Calculated properties

optB88-vdW//r2SCAN+rVV10 predicts that the reaction O-H* + HfCl4 → O-HfCl3* + HCl at a full inhibitor layer of butyltrihydroxysilane (bound by Si(nBu)(OH)3 + H* → SiC4H11O2* + H2O; 2.8 per nm²) on amorphous SiO2 with 4.1 OH per nm² (1.45 nm² cell) (remark: not checked against measurements; one patch of a glass that a learned potential made; the slab has a lower form) has a transition-state energy referenced to the reactants at infinite separation of -0.40 eV, an activation barrier from the adsorbed state of 1.22 eV, a change in transition-state energy due to the inhibitor (inhibited − uninhibited, most favorable site on each) of 0.30 eV, a reaction energy from the separated reactants to the adsorbed products of -0.54 eV and an overall energy change of reaction from isolated reactants to isolated products of -0.27 eV.